With r2SCAN+rVV10, we obtain for Y-doped m-HfO₂ (P21/c, 12.5% cation substitution, charge-compensating vacancies at 3.12% of O sites, dopants sequentially filling neighboring cation planes normal to the polar-phase b axis) (σ = 0, Hf₂₈Y₄O₆₂ supercell) an effective coordination number of Y of 6.1, a mean bond length around Y of 2.234 Å, an effective coordination number of Hf of 6.6, a mean bond length around Hf of 2.124 Å, an effective coordination number of O of 3.4 and a mean bond length around O of 2.134 Å.